Computed values

Calculations on interstitial Mo in monoclinic HfO2 (in the most stable geometry along its diffusion pathway) with GGA-PBEsol (remark: a rival form or path lies close; not checked against measurements) yield a relaxation volume (charge state +2, electron reservoir at the VBM) of 7.0 Å³ and a relaxation volume ΔV_rel of the +2 charge state, Fermi energy at the conduction band edge of 10.0 Å³.